DFT results

NbTaC2 in P-6m2 / rMS-RPBEl / N(E) within ~0.2 eV of EF 0.419 states/eV per atom / mean Fermi velocity ⟨vF⟩ 6.389 10⁵ m/s